Computed values

Q: What does r2SCAN meta-GGA give for the (10-10) surface of SrCa2Y6O12 [P-6]?
A: The surface energy σ is 0.97 J/m².

Task: estimate the r2SCAN+rVV10 result for the (10-17) surface of Pb2TeSe [R-3m].
Answer: surface energy σ 0.44 J/m²